| Crystal | Case | Method | Remark | Optical dielectric constant normal to the c-axis | Optical dielectric constant along the c-axis |
|---|---|---|---|---|---|
| wurtzite GaN doped with 50% Sc on the cation sites | stress-free, one quasi-random Ga24Sc24N48 cell | r2SCAN+rVV10 | this method missed its lab check | 5.89 | 6.13 |
| wurtzite AlN doped with 4.17% B on the cation sites | stress-free, one quasi-random Al46B2N48 cell | r2SCAN+rVV10 | this method missed its lab check | 4.23 | 4.42 |
| AlN (wurtzite), Mg content 4.17% and Zr content 4.17% of cation sites | stress-free, one quasi-random Al44Mg2Zr2N48 cell | PBEsol | the same calculation in r2SCAN+rVV10 missed its lab check | 4.74 | 5.00 |
| wurtzite GaN doped with 16.7% La on the cation sites | (0001) film at -1% biaxial strain, one quasi-random Ga40La8N48 cell | PBEsol | the same calculation in r2SCAN+rVV10 missed its lab check | 6.75 | 6.93 |
| ZnO (wurtzite), Li content 25% and Ga content 25% of cation sites | stress-free, one quasi-random Zn24Li12Ga12O48 cell | r²SCAN | the same calculation in r2SCAN+rVV10 missed its lab check | 3.78 | 3.85 |
| wurtzite ZnO with Cd on 33.3% of the cation sites | stress-free, one quasi-random Zn32Cd16O48 cell | r2SCAN+rVV10 | this method missed its lab check | 5.33 | 5.30 |
| wurtzite GaN doped with 8.33% Gd on the cation sites | (0001) film at -3% biaxial strain, one quasi-random Ga44Gd4N48 cell | r2SCAN+rVV10 | this method missed its lab check | 5.49 | 5.85 |
| wurtzite Al0.67Sc0.33N doped with 8.33% Y on the cation sites | (0001) film at -1% biaxial strain, one quasi-random Al28Sc16Y4N48 cell | PBEsol | the same calculation in r2SCAN+rVV10 missed its lab check | 5.67 | 5.90 |